First-principles data

amorphous InGaZnO<sub>4</sub> generated with a cooling rate of 3 K/ps, In atom (bonded to 5 O; 3.94 Å from the defect) at interstitial H (charge +1; as a hydroxyl; nearest metals Zn at 2.4 Å, Zn at 2.4 Å, In at 2.5 Å, Ga at 2.6 Å and Ga at 2.9 Å) by r2SCAN (remark: such values missed their lab check, which had only other elements; a learned potential made the glass; includes a lasting rearrangement of the glass) => ¹¹⁵In C_Q -147 MHz, EFG tensor asymmetry 0.54
amorphous In2O3, In atom (bonded to 5 O; 2.95 Å from the defect) at an O vacancy (charge +2; the missing O was bonded to 4 In; nearest metals In at 2.2 Å, In at 2.5 Å, In at 2.9 Å, In at 3.0 Å and In at 3.6 Å) by HSE06 on r2SCAN geometries (remark: such values missed their lab check, which had only other elements; a learned potential made the glass) => ¹¹⁵In C_Q 307 MHz